formula	case	theory	remark	Si-H distance in the transition state (breaking bond) [Å]	magnitude of the transition state's imaginary frequency (rigid slab) [cm-1]	net Bader charge on the adsorbate in the transition state [e]	zero-point correction to the forward barrier [eV]
reaction SiH₃Cl* → SiH₂Cl* + H* on Si-terminated CoSi₂(111) precovered with 0.7 iPr-dad per nm²	1.49 nm² cell, iPr-dad: 1,4-diisopropyl-1,4-diazabutadiene	rev-vdW-DF2	the saddle is mainly another motion than the bond's breaking; DFT didn't follow the whole path	1.52	77	-0.06	-0.04
the reaction SiH3Cl* → SiH2Cl* + H* on Si-terminated NiSi2(111) precovered with 15.6 Si per nm²	1.15 nm² cell	rev-vdW-DF2	-	1.75	256	-0.33	-0.09
SiHCl₃* → SiCl₃* + H* on CsCl-type RuSi(110), Ru/Si termination, 3.1 PF₃ per nm² precoverage	slab area 0.97 × 10⁻¹⁴ cm² per cell	rev-vdW-DF2	-	1.59	76	0.03	-0.04
SiHCl₃* ⟶ SiCl₃* + H* on a 7.6 nm⁻² Si-precovered, Si-terminated IrSi(011) surface (b < a < c)	slab area 1.57 × 10⁻¹⁴ cm² per cell	rev-vdW-DF2	-	1.58	80	-0.26	-0.06
surface reaction Si₃H₈* → SiH₃SiHSiH₃* + H* over CoSi(100) (Co/Si termination) at an iPr-dad coverage of 0.6 per nm²	1.56 nm² cell, iPr-dad: 1,4-diisopropyl-1,4-diazabutadiene	rev-vdW-DF2	-	2.78	483	-0.24	-0.07
the reaction SiH4* → SiH3* + H* on Si-terminated NbSi2(10-12) precovered with 16.9 Nb per nm²	1.53 nm² cell	rev-vdW-DF2	the surface itself rearranges; counts from the reactant's rearranged layer; the layer is metastable	1.90	144	-1.27	-0.02
SiH₂I₂* → SiHI₂* + H* on Si-terminated TaSi₂(10-12) with 11.8 Si/nm² preadsorbed	slab area 1.53 × 10⁻¹⁴ cm² per cell	rev-vdW-DF2	-	1.64	84	-0.25	-0.09
conversion of surface-bound SiH₄ to surface-bound SiH₃ and one H adatom on Mo(321) with acac preadsorbed at an areal density of 1.8 nm⁻²	1.67 nm² cell, acac: acetylacetonate	rev-vdW-DF2	the layer has a lower arrangement that the search missed	1.97	130	-0.88	-0.03
surface reaction SiH₃Cl* → SiH₂Cl* + H* on silicon-terminated tetragonal MoSi₂(112) precovered with 1.8 C₆H₆/nm²	slab area 1.65 × 10⁻¹⁴ cm² per cell	rev-vdW-DF2	DFT didn't follow the whole path	1.58	170	-0.27	-0.09